{"formula": "Na2CdSnTe4", "sg": "I-42m", "xc": "HSE06@PBE", "calculated direct gap E_g,dir [eV]": 1.049}
{"formula": "TmCr4C", "sg": "P6/mmm", "xc": "DFT-PBE", "volume per atom [Å³ per atom]": 12.9}